Calculations on Cu2MgSiSe3S (Cm) with r2SCAN yield a dominant Raman mode frequency of 264 cm^-1, a percentage of the total Raman spectral area in the strongest line of 36, a scattering efficiency of the most intense Raman band of 2500 ×10⁻⁹ per cm per sr, a total Raman scattering efficiency S of 7100 ×10⁻⁹ per cm per sr and a Tr(ε_∞)/3 of 6.88.

With r2SCAN, we obtain for tetragonal BaBr2F8 (I-4) a dominant Raman mode frequency of 534 cm^-1, a percentage of the total Raman spectral area in the strongest line of 24, a scattering efficiency of the most intense Raman band of 200 ×10⁻⁹ per cm per sr, a total Raman scattering efficiency S of 840 ×10⁻⁹ per cm per sr and a Tr(ε_∞)/3 of 2.53.

With r²SCAN+rVV10 and r²SCAN, we obtain for monoclinic BiGaTe (Cm) a dominant Raman mode frequency of 103 cm^-1, a percentage of the total Raman spectral area in the strongest line of 64, a scattering efficiency of the most intense Raman band of 22000 ×10⁻⁹ per cm per sr, a total Raman scattering efficiency S of 35000 ×10⁻⁹ per cm per sr and a Tr(ε_∞)/3 of 9.79.

Calculations on monoclinic Nb12WO33 (C2) with r2SCAN yield a dominant Raman mode frequency of 577 cm^-1, a percentage of the total Raman spectral area in the strongest line of 9, a scattering efficiency of the most intense Raman band of 470 ×10⁻⁹ per cm per sr, a total Raman scattering efficiency S of 5300 ×10⁻⁹ per cm per sr and a Tr(ε_∞)/3 of 5.08.